First-principles data

Crystal	Symmetry	Method	Calculated electronic band gap [eV]
Mn(H2PO4)2·2H2O	P21/c	DFT-HSE06	5.8